First-principles data

CsLiHgSe<sub>2</sub> (I-4m2, No. 119) by r2SCAN+rVV10 => electron mass (in the ab plane) 0.20 m_e, electron mass (along c) 0.19 m_e
RbCoAlCl6 (C2) by r2SCAN+U+rVV10 => electron mass (along b) 25 m_e
LiTl(NO<sub>3</sub>)<sub>2</sub> (C2/c, No. 15) by r2SCAN => electron mass (along b) 3.0 m_e, electron mass (normal to the bc plane) 3.4 m_e, electron mass (along c) 10 m_e
TlCaZrF<sub>7</sub> (Cmcm, No. 63) by r2SCAN => electron mass (along a) 0.87 m_e, electron mass (along c) 1.2 m_e, electron mass (along b) 2.8 m_e
C<sub>6</sub>H<sub>12</sub>Cl<sub>4</sub>N<sub>2</sub>O<sub>2</sub>Sn (P-1, No. 2) by r2SCAN+rVV10 => electron mass (at 3° from [101]) 2.6 m_e, electron mass (at 22° from [11−1]) 4.1 m_e, electron mass (at 17° from [1−10]) 5.7 m_e
K<sub>2</sub>NaBAs<sub>2</sub> (C2/m, No. 12) by r2SCAN+rVV10 => electron mass (at 14° from a) 0.69 m_e, electron mass (along b) 1.1 m_e, electron mass (at 14° from the normal to the ab plane) 1.9 m_e
La<sub>2</sub>H<sub>4</sub>Po (R-3m, No. 166) by r2SCAN => electron mass (in the ab plane) 1.2 m_e, electron mass (along c) 0.94 m_e
NpSe<sub>2</sub>Br<sub>2</sub> (C2/m, No. 12) by r2SCAN+rVV10 => electron mass (at 2° from [101]) 2.3 m_e, electron mass (along b) 9.0 m_e, electron mass (at 3° from [10−1]) 30 m_e
La<sub>3</sub>Ga<sub>5</sub>GeO<sub>14</sub> (P321, No. 150) by r2SCAN => electron mass (in the ab plane) 0.48 m_e, electron mass (along c) 0.43 m_e
BaPbHgO<sub>2</sub>I<sub>2</sub> (Cm, No. 8) by r2SCAN+rVV10 => electron mass (at 8° from the normal to the ab plane) 0.67 m_e, electron mass (along b) 0.73 m_e, electron mass (at 8° from a) 1.3 m_e
K<sub>4</sub>As<sub>2</sub>O<sub>7</sub> (C2/c, No. 15) by r2SCAN => electron mass (at 7° from [101]) 0.49 m_e, electron mass (along b) 0.54 m_e, electron mass (at 29° from a) 0.55 m_e
Cu<sub>5</sub>MnBr<sub>12</sub> (C2/m, No. 12) by r2SCAN+U+rVV10 => electron mass (along b) 1.1 m_e, electron mass (at 4° from c) 6.5 m_e
RbAg<sub>2</sub>NbBr<sub>8</sub> (P-1, No. 2) by r2SCAN+rVV10 => electron mass (at 21° from the normal to the bc plane) 0.56 m_e, electron mass (at 11° from [111]) 0.86 m_e, electron mass (at 23° from [01−1]) 2.8 m_e
C<sub>13</sub>H<sub>9</sub>Cl<sub>2</sub>N<sub>5</sub> (P-1, No. 2) by r2SCAN+rVV10 => electron mass (at 23° from the normal to the bc plane) 4.1 m_e, electron mass (at 15° from [110]) 4.7 m_e, electron mass (at 7° from c) 15 m_e
ordered Sr<sub>0.5</sub>Ca<sub>0.5</sub>SnS<sub>2</sub> (P2/m, No. 10) by r2SCAN+rVV10 => electron mass (along a) 0.25 m_e, electron mass (along b) 0.26 m_e, electron mass (normal to the ab plane) 0.89 m_e
Na<sub>3</sub>Ag<sub>2</sub>SbO<sub>6</sub> (C2/m, No. 12) by r2SCAN => electron mass (along b) 6.3 m_e, electron mass (along a) 10 m_e
orthorhombic HfNbO4 (#65) by r2SCAN => electron mass (along b) 0.96 m_e, electron mass (along c) 1.6 m_e, electron mass (along a) 1.8 m_e
MgSnTe2 (P3m1) by r2SCAN+rVV10 => electron mass (in the ab plane) 0.27 m_e, electron mass (along c) 3.5 m_e
V<sub>4</sub>O<sub>3</sub>F<sub>9</sub> (P1, No. 1) by r2SCAN+U => electron mass (at 6° from [1−10]) 24 m_e
Cs<sub>3</sub>Y<sub>2</sub>ScS<sub>6</sub> (C2/m, No. 12) by r2SCAN+rVV10 => electron mass (at 3° from the normal to the ab plane) 0.63 m_e, electron mass (across that direction) 0.49 m_e
Nd<sub>2</sub>W<sub>2</sub>O<sub>7</sub>(TeO<sub>3</sub>)<sub>2</sub> (P-1, No. 2) by r2SCAN => electron mass (at 5° from [101]) 2.4 m_e, electron mass (at 9° from b) 6.5 m_e, electron mass (at 24° from a) 11 m_e
Ag<sub>2</sub>Cr<sub>3</sub>NbS<sub>8</sub> (P222<sub>1</sub>, No. 17) by r2SCAN => electron mass (along a) 0.55 m_e, electron mass (along b) 1.0 m_e, electron mass (along c) 3.2 m_e
C28H18N4O8Zn2 (P-1) by r2SCAN+rVV10 => electron mass (at 17° from [110]) 2.0 m_e, electron mass (at 8° from [1−10]) 11 m_e
C<sub>4</sub>H<sub>4</sub>Mn<sub>3</sub>O<sub>10</sub>P<sub>2</sub> (P-1, No. 2) by r2SCAN+U+rVV10 => electron mass (at 16° from [1−10]) 3.4 m_e, electron mass (at 17° from [110]) 3.9 m_e, electron mass (at 19° from the normal to the ab plane) 9.7 m_e